DFT results

When Rh substituting for Fe in L12 FePt3 (space group Pm-3m) (1 in 8) is calculated with PBEsol (remark: not the ground state), the energy of substitution is 0.47 eV.
We ran PBEsol on the strontium lanthanum zirconium oxide SrLa2ZrO6 (space group #146) and found that its computed widest band gap in the vicinity of the Fermi level is 4.128 eV and its computed gap between the highest occupied and lowest unoccupied levels is 4.128 eV.
We ran r2SCAN on the tungsten boride W3B (space group #63) and found that its cell length a is 3.127 angstrom, its b lattice parameter is 9.224 angstrom and its length of lattice vector c is 7.385 angstrom.
When the Nb-Pt compound NbPt (space group #123) is calculated with PBEsol, the DOS near EF (about ±0.4 eV) is 0.614 states/eV per atom.